| Crystal | Symmetry | Case | Theory | Remark | Result |
|---|---|---|---|---|---|
| 4H-SiC | P63mc | Ni on Si's site, on the hexagonal site of Si, net spin 2 μB at charge 0 and 3 μB at charge -1 | DFT-r2SCAN | such values missed their lab check | emission width at 0 K (electron capture at charge 0) 0.35 eV; emission width at 0 K (hole capture at charge -1) 0.31 eV |
| monoclinic HfO2 | - | Bi dopant on a Hf site, net spin moment: 0 μB for charge +1, 1 μB for charge 0 | DFT-r2SCAN | one charge is never the lowest (negative U); such values missed their lab check | emission width at 0 K (electron capture at charge +1) 0.60 eV |
| wurtzite GaN | - | Co dopant on a Ga site, net spin moment: 5 μB for charge +1, 4 μB for charge 0 | DFT-HSE06 | such values missed their lab check | emission width at 0 K (electron capture at charge +1) 0.40 eV |
| β-Si3N4 | - | Si on the N site, N site surrounded by 3 Si atoms averaging 1.74 Å away, m_tot(q = 0) = 1 μB, m_tot(q = -1) = 0 μB, q = 0 not in its ground-state configuration | DD-r²SCAN | one charge is never the lowest (negative U); such values missed their lab check | emission width at 0 K (electron capture at charge 0) 0.52 eV; emission width at 0 K (hole capture at charge -1) 0.50 eV |
| diamond cubic Si | Fd-3m | substitutional Ga dopant neighboring an interstitial C atom, total spin moment of 1 μB in the 0 charge state and 0 μB in the -1 charge state, with a metastable structure in the -1 charge state | DFT-r2SCAN | such values missed their lab check | emission width at 0 K (hole capture at charge -1) 0.11 eV |